First-principles data

When a (1 1 0)-oriented surface of orthorhombic tridymite (SiO$_{2}$) (No. 20) (4.4 Å thick film) is calculated with LDA, the electron affinity (EA) is 3.12 eV. In experiments on SiO2 (amorphous), the electron affinity is 0.9 eV (300 K, approximate).
We ran PET-OMat-S+D3(BJ) (machine-learned potential) on Cd4Zn4SeTe7 (Pm) and found that its Hill-averaged shear modulus G$_{H}$ is 16.73 GPa and its Young's modulus E in the Hill approximation is 44.61 GPa.
We ran PBEsol on the (001) surface of PbI2 (P42/mnm) (11.8 Å film) and found that its average nearest-neighbor distance is 3.085 Å, its film thickness t from the outermost nuclear positions is 9.460 Å and its separation of the closest pair of atoms is 3.012 Å.
When Pd at the Cu position ($\mathrm{Pd_{Cu}}$) (site 1 of 3) in CoCu$_{5}$ (No. 164) (dopant: Pd, 5%) is calculated with LDA, the electronic density of states near the Fermi level (within about 0.4 eV) is 0.580 states/eV per atom, the spin polarization near the Fermi level is -37.77 %, the total spin moment m$_{s}$ of the cell is 5.575 Bohr magnetons and the largest local magnetic moment (spin contribution) is 1.357 Bohr magnetons.
We ran PBEsol on the (010) surface of Bi2Sb2Se3Te3 (Cm) (4.2 Å film) and found that its computed band gap is 1.54 eV.
We ran r2SCAN on a (0 1 0)-oriented surface of ordered Sn$_{0.5}$Si$_{0.5}$O$_{2}$ (No. 65) (6.4 Å thick film) and found that its average nearest-neighbor distance is 1.841 Å, its film thickness t from the outermost nuclear positions is 5.793 Å and its separation of the closest pair of atoms is 1.726 Å.
We ran r²SCAN+rVV10 on Cu at the Sn position ($\mathrm{Cu_{Sn}}$) in romarchite (SnO) (1 of 16 replaced) and found that its unit cell dimension a is 3.784 Å, its unit-cell parameter c is 4.770 Å, its average distance from the dopant site to its 4 nearest neighbors is 1.938 Å and its per-atom volume change ΔV/V$_{0}$ is -0.260 %.
We ran PBE on a neutral vacancy on the Sc sublattice ($\mathrm{V_{Sc}}$) (site 1 of 2) in Sc$_{4}$In$_{3}$N$_{7}$ (No. 12) (relative to the pure elements, supercell of 42 atoms) (remark: doubtful: it includes the strain energy of another functional's geometry) and found that its energy of formation is 9.05 eV.